Simulation summary

* HfVO4 in P2/c, temperature: 300: Boltzmann equation in r2SCAN+U (remark: without scattering by spins) average κ_lat (r2SCAN+U, 300 K) 8.27 W m⁻¹ K⁻¹, r2SCAN+U BTE phonon thermal conductivity κ_ph in the direction of poorest heat conduction at room temperature 6.02 W m⁻¹ K⁻¹, r2SCAN+U Boltzmann-transport phonon thermal conductivity anisotropy factor (highest/lowest direction) at room temperature 1.61
* BaNd2ZnO5 in I4/mcm: DFT (r2SCAN) bulk elastic modulus 129 GPa
* Hf3NiN in Cmcm: DFT (r2SCAN) ΔE_f -1.1 eV per atom
* Sc2NH in P3m1: r2SCAN+rVV10 ΔE_f -1.4 eV per atom
* Li2Ni5O9 in P1, (100)-oriented surface: DFT (r2SCAN) (remark: may be polar) E_surf 1.1 J/m²
* HfFeSi in Pnma: DFT (r2SCAN) atomic volume 15 Å³ per atom
* LaTiO2N in I212121: BSE on r2SCAN linear dichroism in N K-edge XAS 2.16 Mb, Bethe-Salpeter exciton binding energy E_b of the first N 1s absorption peak -0.3 eV
* BaSrAuN in Cmcm: r2SCANh calculated direct gap E_g^dir 0.46 eV, mass per unit volume 7.09 g/cm³, energy relative to competing phases -5 meV/atom
* Zr3Ag4Zn2 in Cccm: r2SCAN+rVV10 atomic volume 18 Å³ per atom
* ThFe2Al10 in Cmcm: DFT (r2SCAN) Fermi velocity (RMS average) 3.47 10⁵ m/s, ω_p (E ∥ a) 1.77 eV, ħω_p,b 2.20 eV, ω_p (E ∥ c) 2.13 eV
* LaAgF4 in P4/mmm: DFT (r2SCAN) ΔE_f -3.3 eV per atom
* La2Te in Pnma, wavelength: 633, thickness: 10: r2SCAN+rVV10, for the best-conducting or the mean polarisation (remark: above a zero of ε1 at 0.27 eV that is too damped to count) lowest plasmon resonance energy (max-conductivity or avg. polarization) 12.22 eV
* Cd3Te2S in Cmc21, temperature: 900, bands: hse06, carriers: electrons, doping: 19: phonons at Γ and the response to a field (r2SCAN+rVV10) static dielectric constant used in AMSET 10.1, ħω_po 24 meV
* MgV8O20 in Pm: hybrid DFT (HSE06) calculated direct gap E_g^dir 0.84 eV
* Zr3TiSn4O12 in Pm: r2SCANh atomic volume 14 Å³ per atom
* CaBe2P2 in P-3m1: HSE06 with spin-orbit coupling where it matters, averaged at 300 K, over all directions avg. m_h* at the HSE06 level 0.395 m0